Simulation summary

Formula	Space group	Case	Theory	Largest ratio of power factor to scattering time at 300 K [×10¹⁰ W/(m K² s)]	Largest ratio of power factor to scattering time at 600 K [×10¹⁰ W/(m K² s)]	Largest ratio of power factor to scattering time at 900 K [×10¹⁰ W/(m K² s)]
NdSF	P4/nmm, No. 129	free holes	r2SCAN + spin-orbit coupling	9.7	32	57